Simulation summary

formula & method & remark & barrier height for holes going from HfSiO$_{4}$ to Gd$_{3}$BiO$_{3}$ [eV] & barrier height for electrons going from Gd$_{3}$BiO$_{3}$ to HfSiO$_{4}$ [eV] \\
\hline
HfSiO$_{4}$(100) on Gd$_{3}$BiO$_{3}$(001) & r²SCAN+rVV10 with HSE06 band edges & 4f levels left out & -6.17 & 0.501 \\